crystal & symmetry & theory & magnetic moment [μB per atom] \\
\hline
monoclinic ordered Sn$_{0.5}$Ge$_{0.5}$I$_2$ & P2/m, no. 10 & HSE06+D3 & 0.00 \\